rhombohedral ordered In0.25Al0.75As (R3m), under biaxial strain of +0.8% in the (0001) plane | SevenNet-l3i5 (machine-learned potential) | energy relative to the unstrained cell 1.186 meV/atom | mean in-plane stress, positive in tension 0.940 GPa